{"compound": "BiSbTe3", "space_group": "P2/m, #10", "system": "Ta_i center, an ordered alloy", "method": "r2SCAN+rVV10 with HSE06 band edges", "remark": "an unsure finite-size correction; a lower state may be missing; spin-orbit coupling matters here, and is left out; less sure for a partly filled d or f shell; a charge may not be stable; this method missed its lab check", "(5+/3+) transition level above the valence band [eV]": 0.15, "(5+/3+) transition level below the conduction band [eV]": 0.45, "(3+/2+) triple donor level above the valence band [eV]": 0.35, "(3+/2+) triple donor level below the conduction band [eV]": 0.25, "(2+/+) double donor level above the valence band [eV]": 0.40, "(2+/+) double donor level below the conduction band [eV]": 0.20}
{"compound": "monoclinic HfO2", "space_group": "P21/c", "system": "N on O's site next to a vacancy of O, on the O site with 4 Hf neighbours at a mean 2.20 Å and the O site with 3 Hf neighbours at a mean 2.08 Å, net spin 1 μB at charge 0 and 0 μB at charge -1, in a metastable form at charge -1", "method": "DD-r2SCAN", "(0/-) acceptor level above the valence band [eV]": 5.04, "(0/-) acceptor level below the conduction band [eV]": 1.54}
{"compound": "rutile GeO2", "space_group": "P42/mnm, #136", "system": "N_O center, net spin 1 μB at charge +2 and 0 μB at charge +1, in a metastable form at charge +2", "method": "HSE", "remark": "one charge is never the lowest (negative U)", "(2+/+) double donor level above the valence band [eV]": 0.57, "(2+/+) double donor level below the conduction band [eV]": 3.21}
{"compound": "diamond cubic Si", "space_group": "Fd-3m", "system": "C on Si's site next to Te on Si's site, net spin 1 μB at charge +1 and 0 μB at charge 0", "method": "HSE", "(+/0) donor level above the valence band [eV]": 0.52, "(+/0) donor level below the conduction band [eV]": 0.62}
{"compound": "HfZrO4", "space_group": "Pc, #7", "system": "(V_O–Sr_Hf) defect complex, an ordered alloy, in its lowest form at each charge", "method": "r²SCAN", "remark": "not checked against measurements", "(-/2-) double acceptor level above the valence band [eV]": 4.02, "dε(-1/-2)/dP, referenced to the VBM [meV/GPa]": 9, "pressure coefficient of EC − ε(-1/-2) [meV/GPa]": 4}
{"compound": "alpha-quartz SiO2", "space_group": "P3221", "system": "Tc on Si's site, net spin 4 μB at charge -1 and 3 μB at charge -2", "method": "HISS", "remark": "this method missed its lab check", "(-/2-) double acceptor level above the valence band [eV]": 7.96, "(-/2-) double acceptor level below the conduction band [eV]": 1.01}
{"compound": "4H-SiC", "system": "(Cl_C–Al_Si) defect complex, in its lowest form at each charge", "method": "DD-r2SCAN", "remark": "its two charges lie on unlike sites or axes; not checked against measurements", "(2+/+) double donor level above the valence band [eV]": 2.24, "dε(+2/+1)/dP, referenced to the VBM [meV/GPa]": 8, "pressure coefficient of EC − ε(+2/+1) [meV/GPa]": -5}
{"compound": "an adatom of Pd on free-standing monolayer 1T-ZrS2", "method": "HSE", "remark": "such values missed their lab check", "(+/0) donor level above the valence band [eV]": 0.26, "(+/0) donor level below the conduction band [eV]": 1.79, "vacuum-aligned ε(+1/0) [eV]": -6.85}
{"compound": "α-Al2O3", "space_group": "R-3c, #167", "system": "(Si_Al–La_Al) defect complex, in its lowest form at each charge", "method": "HSE", "remark": "the pair may not be bound; not checked against measurements", "(2+/+) double donor level above the valence band [eV]": 0.51, "dε(+2/+1)/dP, referenced to the VBM [meV/GPa]": -8, "pressure coefficient of EC − ε(+2/+1) [meV/GPa]": 59}
{"compound": "cubic BN", "system": "Li_B center", "method": "DD-RSH-CAM", "(+/0) donor level above the valence band [eV]": 0.91, "(+/0) donor level below the conduction band [eV]": 5.63, "(0/-) acceptor level above the valence band [eV]": 1.44, "(0/-) acceptor level below the conduction band [eV]": 5.10, "(-/2-) double acceptor level above the valence band [eV]": 2.17, "(-/2-) double acceptor level below the conduction band [eV]": 4.37}
{"compound": "wurtzite ZnO", "system": "(Ga_Zn–Cu_Zn) defect complex, in its lowest form at each charge", "method": "HSEsol", "remark": "not checked against measurements", "(+/0) donor level above the valence band [eV]": 2.25, "dε(+1/0)/dP, referenced to the VBM [meV/GPa]": 0, "pressure coefficient of EC − ε(+1/0) [meV/GPa]": 14}